First-principles data

crystal & space group & case & theory & remark & result \\
\hline
hydroxylated monoclinic HfO2(001), with 7.6 bridging OH per nm² & - & etch step *Hf + *OH + HCl(g) + H2O(g) → *Hf-Cl + H2O(g) + H2O(g) (HCl turning OH into H2O, with H2O as the proton's relay), 1.06 nm² cell & rev-vdW-DF2//r2SCAN+rVV10 & not checked against measurements; a better way to the gas may need less & desorption energy of the two gaseous products together 1.79 eV \\
gas-phase silylation Ir(MeCp)(cod) + SiH4 → Ir(SiH3)(cod) + MeCpH & - & MeCpH: 1-methylcyclopentadiene, cod: 1,5-cyclooctadiene & transition-state theory with Eckart tunneling on PW6B95-D3(BJ)//ωB97X-D3(BJ) & not checked against measurements; in ωB97M-V at 300 °C it's limited by the products' separation, so only an upper bound & log₁₀ of the rate coefficient in cm³ molecule⁻¹ s⁻¹ at 100 °C in the high-pressure limit -33.8; log₁₀ of the rate coefficient in cm³ molecule⁻¹ s⁻¹ at 200 °C in the high-pressure limit -28.2; log₁₀ of the rate coefficient in cm³ molecule⁻¹ s⁻¹ at 300 °C in the high-pressure limit -25.4; log₁₀ of the rate coefficient in cm³ molecule⁻¹ s⁻¹ at 400 °C in the high-pressure limit -23.6 \\
otherwise H-covered diamond(001)-2×1 & - & reaction CH3* → CH3(g) (desorption of a radical) at a surface C atom, a neighbouring C bears H, 1.01 nm² cell & r2SCAN+rVV10 & not checked against measurements & E_des 3.77 eV \\
reaction TaH2(Cp)* → TaH2* + (Cp)* on Si-terminated TaSi2(10-12) & - & - & optB88-vdW//rev-vdW-DF2 & this method puts whole depositions too far uphill; the surface itself rearranges & reaction energy for separately adsorbed reactants and products 1.95 eV \\
gaseous ZnCl(hmds)⁻ & - & doublet, anion of: (bis(trimethylsilyl)amido)chlorozinc & ωB97X-D3(BJ) & - & Hirshfeld charge of the zinc atom 0.17 e; Hirshfeld charge of the chlorine atom -0.47 e; Hirshfeld charge on the bis(trimethylsilyl)amido ligand -0.70 e; Hirshfeld atomic spin population of zinc 0.73; Hirshfeld atomic spin population of chlorine 0.09; Hirshfeld spin population on the bis(trimethylsilyl)amido ligand 0.18 \\
cubic In₂O₃ & - & native O interstitial, charge +2, atom: O with 2 O at 1.44 to 1.46 Å and 1 In at 2.40 Å, part of the defect & r2SCAN ΔSCF & such values missed their lab check; less sure, as charge may have moved towards the hole & ΔEB(O 1s) relative to the perfect crystal 5.85 eV; screening contribution to the O 1s binding-energy shift with respect to the pristine crystal 0.28 eV \\
germanium-doped ZrO₂ in the polar Pca2_1 phase, Ge on 6.25% of cation sites & - & (001) film with εxx = εyy = +1% in the film plane, one Zr₃₀Ge₂O₆₄ SQS supercell, all polar units switched together via the tetragonal phase & r2SCAN+rVV10 & not checked against measurements; the tetragonal structure is distorted & ΔEsw (switching barrier) 18.4 meV per formula unit; energy of the polarization-reversed state with respect to the starting state, for a fixed dopant arrangement 9.9 meV per formula unit; ferroelectric polarization Ps along c, half of the total reversal 2P_s 39.1 μC cm⁻² \\
B3 AlP & - & C substituting for Al & DFT-HSE06 & a lower state may be missing; a charge may not be stable; this method missed its lab check & transition level ε(0/1-) measured from the VBM 2.22 eV; transition level ε(0/1-) measured down from the CBM 0.06 eV \\
amorphous InGaZnO4 (cooled at 3 K/ps) & - & Zn atom (with a share of the trapped electrons; neighbours O at 1.93, 2.05 and 2.20 Å; nearest metal Ga at 2.39 Å; 4.01 Å from the defect) at interstitial H (charge -1; as a hydroxyl; nearest metals Ga at 2.4 Å, Zn at 2.5 Å, Zn at 2.6 Å, In at 2.7 Å and In at 2.8 Å) & DFT-r2SCAN & a learned potential made the glass; metals trap two of the electrons, and in HSE06 such forms are almost never as stable as charge +1; includes a lasting rearrangement of the glass & defect-induced increase in the s-electron population of the atom's sphere 0.09 \\
hexagonal Ti & P6₃/mmc, hexagonal & Fᵢ migration, along the axis of easiest diffusion, little anisotropy & r2SCAN + harmonic transition-state theory & not checked against measurements & log10 diffusivity (m²/s, T = 100 °C) -26.7; log10 diffusivity (m²/s, T = 400 °C) -17.4; log10 diffusivity (m²/s, T = 800 °C) -13.1; diffusion activation energy Q (from the slope of the Arrhenius plot at 400 °C) 1.56 eV; log₁₀[D₀/(m² s⁻¹)] at 400 °C -5.8 \\
hydroxylated monoclinic ZrO2(-111), with 4.5 bridging OH per nm² & - & C atom (in CH3O3S; bonded to 3 H and S) of reacted MeSO3H (split into CH3O3S (on Zr) and H (on O)), coverage 0.75 per nm² & r2SCAN ΔSCF on r2SCAN+rVV10 geometries & its lab check passed, but had no case like this; other products may be lower & C 1s core-electron binding energy (CEBE) from the adsorbate-free substrate's vacuum level on a scale anchored to one measured line 291.12 eV \\
β-Si3N4(0001) with 6.0 NH2 and 6.0 NH per nm² & - & band of the symmetric N-H stretch of weakly hydrogen-bonded NH2 bonded to Si (the higher in wavenumber of 2 such; 3 modes per cell) at the reacting site after the step N-H* + MoCl5 → N-MoCl4* + HCl, 1.5 nm² cell & rev-vdW-DF2 & such values missed their lab check in r2SCAN+rVV10; the product may have lower forms & mean harmonic wavenumber weighted by IR intensity 3405 cm^-1 \\